Simulation summary

| Compound | Symmetry | Case | Functional | Result |
|---|---|---|---|---|
| Al2NP | R3m | (11-20) surface, 5.2 Å film | DFT-PBE | average nearest-neighbor distance ⟨dNN⟩ 1.979 Å; height difference between the highest and lowest nuclei in the film 4.339 Å; shortest interatomic distance 1.818 Å |
| NiCoRuSi₆ | Imm2, No. 44 | - | PET-OMat-S (machine-learned potential) | heat of formation -0.38 eV per atom |